La₂RhGa (P4/mmm) was studied in PBEsol, where its c44 equals -1.07 GPa, its direction-averaged Drude plasma frequency equals 4.660 eV, its Drude ħω_p (ab-plane component) equals 4.487 eV, its ωp ∥ c equals 4.986 eV, its directionally averaged resistivity–mean free path product equals 11.62 10⁻¹⁶ Ω m² and its ρλ perpendicular to the c-axis equals 12.24 10⁻¹⁶ Ω m².
Within HSE06, Al₂Si₂S₃O₃ (P1) is found to have a computed bandgap of 3.51 eV.
sodium ozonide (P2₁) (under 20 GPa pressure) was studied in AM05 (remark: doubtful: the cell's symmetry or starting geometry may have kept it from a lower structure), where its density of states N(E) averaged over approximately EF ± 0.2 eV equals 0.549 states/eV per atom.
Mg3Be2CdTe6 (Cm) was studied in optPBE-vdW, where its me* equals 0.17 m₀.
ScCoFeGe₂ (I-4m2) (ε_biax = -2.25% in the (001) plane, all other strains zero) was studied in LDA, where its density of states N(E) averaged over approximately EF ± 0.2 eV equals 0.677 states/eV per atom, its strain energy Es equals 17.66 meV atom⁻¹ and its mean in-plane stress σ∥ (positive = tensile) equals -8.756 GPa.
Within PBEsol, TiV₃ (Cmcm) is found to have an average volume per atom of 13.8 Å³ per atom.
ordered Sc₀.₅In₀.₅N (P4/nmm) was studied in r2SCAN+D3(BJ), where its E_form equals -1.11 eV atom⁻¹.
CsBa2O6At (R-3) was studied in PBEsol, where its static relative permittivity equals 12.2.